{"compound": "amorphous InGaZnO4 of low density (5.24 g/cm³)", "system": "Ga atom (bonded to 4 O; 3.15 Å from the defect) at interstitial H (charge +1; as a hydroxyl; nearest metals Ga at 2.4 Å, Ga at 2.5 Å, Zn at 2.9 Å, Zn at 3.1 Å and Ga at 3.2 Å)", "method": "HSE06 on r2SCAN geometries", "remark": "such values missed their lab check; a learned potential made the glass", "nuclear quadrupole coupling constant C_Q of ⁷¹Ga [MHz]": 10.0}